Calculated properties

r2SCAN+rVV10 run on a free-standing (111) film of 5 cation layers cut from polar orthorhombic (Pca21) HfO2, polar axis c, at -1.5% biaxial strain, bare (remark: this method missed its lab check) finished: change from the bulk in the spacing between cation layers 1 and 2 (counted from the polarization's positive face) = 0.5 %, change from the bulk in the spacing between cation layers 2 and 3 (counted from the polarization's positive face) = 0.9 %, change from the bulk in the spacing between cation layers 3 and 4 (counted from the polarization's positive face) = 0.9 %, change from the bulk in the spacing between cation layers 4 and 5 (counted from the polarization's positive face) = 0.5 %